DFT results

LDA gives Ti$_2$MoCu (space group Fm$\bar{3}$m) a DOS near E$_F$ (about ±0.4 eV) of 0.814 states/eV per atom. GGA-PBEsol gives Hf substituting for Zr (site 2 of 2) in ZrMoN2 (space group R-3) (1 in 12) a DOS near E$_F$ (about ±0.4 eV) of 0.309 states/eV per atom. r2SCAN+SOC gives W replacing Ti (W$_{\mathrm{Ti}}$) in Ti$_6$N (space group C2/m) (1/24 substitution) a DOS near E$_F$ (about ±0.4 eV) of 0.836 states/eV per atom. r²SCAN gives NbNi$_7$ (space group P$\bar{6}$m2) (remark: doubtful: the average over energy may be far from the value at the Fermi level itself, and can even change the other way) a DOS near E$_F$ (about ±0.4 eV) of 1.399 states/eV per atom. r²SCAN predicts that a neutral vacant Fe site (Va$_{\mathrm{Fe}}$) in cubic FeZrF$_6$ (periodic cell with 32 atoms) (remark: doubtful: the run may have ended in a false, metastable or unconverged electronic or spin state) has a DOS near E$_F$ (about ±0.4 eV) of 0.278 states/eV per atom. PBEsol+SOC gives AlB2-type YB2 (space group P6/mmm) a DOS near E$_F$ (about ±0.4 eV) of 0.359 states/eV per atom. OFR2 predicts that Zr3Ti4As4 (space group Immm) has a DOS near E$_F$ (about ±0.4 eV) of 0.661 states/eV per atom. HSEsol predicts that Zr$_3$Ti$_3$FeSe$_2$ (space group P31m) has a DOS near E$_F$ (about ±0.4 eV) of 0.470 states/eV per atom. r²SCAN gives a neutral W vacancy (site 2 of 3) in Ti3W3Al2C4 (space group P3m1) (48-atom cell) a DOS near E$_F$ (about ±0.4 eV) of 0.397 states/eV per atom. r²SCAN predicts that Mg$_8$Au$_3$Sn$_2$ (space group Cmmm) has a DOS near E$_F$ (about ±0.4 eV) of 0.285 states/eV per atom. r²SCAN predicts that Ca replacing Ir (Ca$_{\mathrm{Ir}}$) in rutile iridium oxide (1/8 substitution) has a DOS near E$_F$ (about ±0.4 eV) of 0.523 states/eV per atom. AM05 gives Cd substituting for Sn in D019 Ti3Sn (space group P63/mmc) (1 in 6) a DOS near E$_F$ (about ±0.4 eV) of 1.224 states/eV per atom.